{"formula": "clean amorphous InGaZnO4", "case": "surface Zn atom (bonded to 3 O, and to Cl of the adsorbate; 1.2 Å below the adsorbate-free surface's top heavy atom) beside intact adsorbed SiCl4, coverage 0.86 per nm²", "xc": "r²SCAN on r²SCAN+rVV10 geometries", "remark": "one small patch, and a learned potential made the glass; at best metastable, as a reacted form is lower", "Bader charge of Zn (ground state) [e]": 1.28, "Bader charge of Zn (with the core hole, counting its charge) [e]": 1.85}